Calculated properties

orthorhombic As by DFT (LDA) => density of states within about 0.4 eV of the Fermi energy 0.130 states/eV per atom
tantalum platinum silicide Ta5Pt3Si8 in Pm, No. 6 by DFT-r2SCAN => density of states within about 0.4 eV of the Fermi energy 0.358 states/eV per atom
O3-NaRhO2, -1.5% isotropic strain within the (0001) plane by DFT-PBEsol (remark: without LO-TO splitting) => top zone-centre optical mode 528 cm-1
molybdenum rhenium sulfide Mo3ReS8 in Imm2, No. 44, -0.75% strain applied along the [100] axis by GFN1-xTB (tight binding) (remark: doubtful: it relaxed to a cell whose proportions differ from the given one's by over 8%) => average volume per atom 17.7 Å³ per atom